Simulation summary

crystal & space group & method & valence-band separation Ev1 − Ev2 [eV] \\
\hline
KNbWO6 & Ima2 & r²SCAN & 0.00 \\
C4H10Cl2S2Zn & P21/c & r²SCAN+rVV10 & 0.00 \\
CsAg2NbBr8 & P-1 & r²SCAN+rVV10 & 0.75 \\
AgAlO2 & P63/mmc & r²SCAN & 0.00 \\
K4OI2 & I4/mmm & r²SCAN+rVV10 & 0.00 \\
Li2AtBr & P3m1 & r²SCAN+rVV10 & 0.00 \\
Ag5AsSe4 & P1 & r²SCAN+rVV10 & 0.37 \\
LiBiO3 & Pccn & r²SCAN & 0.00 \\
RbAgH2 & I-42d & r²SCAN & 0.27 \\
Na4MgTeO6 & C2 & r²SCAN & 0.02 \\
RaCaSn & Pnma & r²SCAN & 0.00 \\
CuIrSiS4 & Imma & r²SCAN & 0.00 \\
Ac5Bi2O10Cl & C2/m & r²SCAN & 0.02 \\
C11H15N5O3 & P-1 & r²SCAN+rVV10 & 0.16 \\
BeCl2 & I41/acd & r²SCAN & 0.00 \\
Mg4SnSi & P4/mmm & r²SCAN & 0.00 \\
Na2Hg(CO3)2 & R-3 & r²SCAN & 0.08 \\
SrCaCl2F2 & P4/nmm & r²SCAN & 0.00 \\
Ag3ScF6 & P6322 & r²SCAN & 0.00 \\
LiZrO(PO4) & C2/c & r²SCAN & 0.09 \\
SrMgGe2O6 & C2/c & r²SCAN & 0.01 \\
SrOsO5 & Cc & r²SCAN & 0.01 \\
Ca2SiTe4 & Pnma & r²SCAN+rVV10 & 0.00 \\
CsZn4Sb3O12 & R3 & r²SCAN & 0.00 \\